Crystal	Case	Method	Remark	Hf 4f7/2 binding energy (referenced to the vacuum level of the adsorbate-free surface, calibrated to one measured line) [eV]
clean (1̄11)-oriented monoclinic HfO₂ surface	surface Hf atom (bonded to 6 O, and to O of the adsorbate; 1.2 Å below the adsorbate-free surface's top heavy atom) beside reacted tBuOH (split into C4H9O (on Hf) and H (on O)), coverage 0.76 × 10¹⁴ cm⁻²	r2SCAN ΔSCF on r2SCAN+rVV10 geometries	its lab check passed, but had no case like this; its calibration, in a metal, may not carry over; other products may be lower; less sure for a transition metal in a compound	21.19